First-principles data

compound; system; method; remark; result
O diffusion along the Σ5 (001) twist grain boundary in fcc Rh; -; DFT (r2SCAN); this method missed its lab check; "diffusion activation energy along [310], including any defect formation 1.21 eV; diffusion activation energy along [-130], including any defect formation 1.21 eV; activation energy in the easiest direction minus the bulk value -0.32 eV; activation energy in the easiest direction minus the bulk value, plus the segregation energy -1.66 eV"
interstitial-type H defect near the interface of an orthorhombic Hf0.5Zr0.5O2(100) layer on non-crystalline Al2O3; 2.5 Å into the amorphous Al2O3 from interface 2, bonded to 1 O at charge +1, bonded to 2 Al at charge -1; TASK; "one site in one model; a metastable level in HSE06; the same calculation in HSE06 missed its lab check"; thermodynamic transition level (0/-1) with respect to the valence band maximum of orthorhombic Hf0.5Zr0.5O2 0.77 eV